| Formula | Space group | Method | Highest electromechanical coupling k² in the thickness-shear mode [%] | Maximum effective transverse piezoelectric coefficient e_31,f [C/m²] | Largest piezoelectric energy harvesting (PEH) figure of merit [GPa] |
|---|---|---|---|---|---|
| Be(H₂PO₂)₂ | P4₁2₁2 | r2SCAN+rVV10 and r2SCAN | 0.0 | 0.03 | 0.02 |
| AgZnAsO₄ | I4̄ | r²SCAN | 22.5 | 1.00 | 12.8 |